DFT results

Formula	Symmetry	Method	Remark	Result
K2AlF6	P-3m1	DFT (r2SCAN)	-	E<sub>f</sub> -3.08 eV atom⁻¹
Sc<sub>4</sub>Ir<sub>2</sub>Cu<sub>3</sub>	P-3m1	DFT (r2SCAN)	-	free-carrier plasma energy without interband screening 3.16 eV; minimum Drude plasma frequency over polarization directions 3.06 eV; lowest plasmon energy 12.89 eV; quasi-static Q<sub>LSPR</sub> (−ε<sub>1</sub>/ε<sub>2</sub>) at 633 nm 0.19; solar absorptance of an opaque sample 43 %; visible transmittance T<sub>vis</sub> at a film thickness of 10 nm 31 %
NpBeP	P63/mmc	DFT (r2SCAN)	-	magnetic moment 0.00 μ_B/atom
Rh2ErGe2	I4/mmm, #139	DFT (r2SCAN)	4f levels left out	calculated band gap 0.00 eV